At the LAK on r2SCAN geometries level, an In atom (bonded to 6 O at 2.08 to 2.24 Å) in a-InGaZnO (In:Ga:Zn = 2:1:1) (defect-free, quenched sample 1) (remark: such values missed their lab check, which had only other elements; a learned potential made the glass) shows a ¹¹⁵In quadrupolar coupling constant C_Q of 201 MHz. At the detailed balance with unit sticking on rev-vdW-DF2 level, AlH2(EtCp) adsorbed on Al/Ir-terminated IrAl(110) (remark: this method missed its lab check on binding energies; a bond is so stretched that an adsorbate may be little more than its pieces; a pose with a barely broken bond is lower; some starts fell apart, so it may be short-lived) shows a log10 of the desorption rate constant in s⁻¹ at 200 °C of -17.1, a log10 of the desorption rate constant in s⁻¹ at 300 °C of -11.0 and a log10 of the desorption rate constant in s⁻¹ at 400 °C of -6.7. According to r2SCAN+rVV10, the reaction OH* + EtOH → OEt* + H2O (EtOH = ethanol) on amorphous SiO2 with 4.1 OH per nm² (1.45 nm² cell) (remark: this method missed its lab check on barriers; a higher saddle may lie on the way; one patch of a glass that a learned potential made; the saddle covers only part of the step; the slab has a lower form) has a surface reaction barrier starting from the adsorbed state of 1.31 eV and an apparent barrier (transition state vs. separated reactants) of 0.32 eV. According to CCSD(T)//ωB97X-D3(BJ), the gas-phase ion-pair formation e⁻ + LuMe → Lu⁺ + CH3⁻ + e⁻ (remark: not checked against measurements) has a thermochemical threshold at 0 K of 8.31 eV. According to PBEsol, an interstitial Ca atom in c-elemental silicon (in the lowest form on its migration path) (remark: the same calculation in r2SCAN missed its lab check) has an elastic dipole P at charge +2, Fermi level at the valence band maximum, with Pij = P δij (positive for expansion of the host) of 13.6 eV. According to r2SCAN+rVV10, a single Pt adatom on one layer of pseudomorphic Pt on W(110) (remark: the added element's arrangement is assumed) has a nearest-neighbour distance to Pt at the preferred adsorption site of 2.59 Å, a had at the global-minimum site (zero at the clean surface's outermost atom) of 1.94 Å, a Bader charge in the most favourable adsorption site of -0.25 e and an absolute Hirshfeld spin moment of the adatom at its most stable site of 0.00 μB. According to r2SCAN + T-matrix and Boltzmann transport, a Ti atom occupying a B lattice site in c-boron monophosphide (charge +1, Ti relaxed off the site, no free-carrier scattering, 1e20 defects/cm³) (remark: this method missed its lab check on dopants that give free carriers) has an average phonon-defect scattering rate at 1.5 THz due to the mass difference only of 0.052 ns⁻¹, an average phonon-defect scattering rate at 2 THz due to the mass difference only of 0.18 ns⁻¹, an average phonon-defect scattering rate at 3 THz due to the mass difference only of 1.1 ns⁻¹, an average phonon-defect scattering rate at 4 THz due to the mass difference only of 5.1 ns⁻¹, an average phonon-defect scattering rate at 6 THz due to the mass difference only of 91 ns⁻¹ and an average phonon-defect scattering rate at 8 THz due to the mass difference only of 78 ns⁻¹. According to ωB97M-V//ωB97X-D3(BJ), the gas-phase electron-impact dissociative ionization CHFBr + e⁻ → Br⁺ + CHF + 2e⁻ (remark: not checked against measurements) has a thermochemical threshold at 0 K of 14.36 eV. At the HSE06 level, LiIrB in No. 70 (r2SCAN structure, axes a < b < c) shows a Sharvin conductance per unit area through the (111) plane of 0.120 ×10¹⁵ S/m². According to HSE06 on r2SCAN geometries, an O atom (bonded to 5 Zn; to 4 Zn without the defect; 2.85 Å from the defect) at interstitial H (charge -1; as a hydroxyl; nearest metals Zn at 2.4 Å, Zn at 2.4 Å, Zn at 2.6 Å, Zn at 2.8 Å and Zn at 2.9 Å) in amorphous oxide of In and Zn in the atomic ratio 1:5 (remark: such values missed their lab check; a learned potential made the glass; it may ionize in a larger cell; metals trap two of the electrons, and in HSE06 such forms are almost never as stable as charge +1; includes a lasting rearrangement of the glass; the sign means little, as η is near 1) has a nuclear quadrupole coupling constant C_Q of ¹⁷O of -2.50 MHz. At the rev-vdW-DF2 level, CH₂C(CH)OH* → CH₂C(CH)O* + H* on Ru(0001) shows an O-H bond length in the transition state (breaking bond) of 1.38 Å, an abs(ν_imag) at the TS, rigid slab of 1257 1/cm, a net atomic Bader charges summed over the adsorbate in the transition state of -0.72 e and a ZPE correction to Ea,fwd of -0.18 eV. According to r2SCAN, Al vacancy in PdAl in P213 (remark: this method missed its lab check on diffusion in compounds) has an effective E_f of the defect in stoichiometric material at 300 °C of 1.79 eV.